Calculated properties

Q: What does PET-OMat-S (machine-learned potential) give for W2IrRh (I4/mmm, #139)?
A: The bulk modulus is 309 GPa.

Q: What does WC give for the (100) surface of HfPd2Si2 (I4/mmm) (3.9 Å film) (remark: doubtful: it includes the strain energy of another functional's geometry)?
A: The surface energy is 1.81 J m⁻².

Task: estimate the hybrid DFT (HSE06) result for an antimony substitutional on tellurium (Sb_Te) in AgHg2GaTe4 (I-42m, #121) (sublattice concentration 1/16) (remark: doubtful: it includes the strain energy of another functional's geometry).
Answer: ΔE_sub 1.35 eV

Q: What does rVV10 give for Ti2VSn2S10 (C2/m) (remark: without LO-TO splitting)?
A: The ω_max(Γ) is 352 cm⁻¹.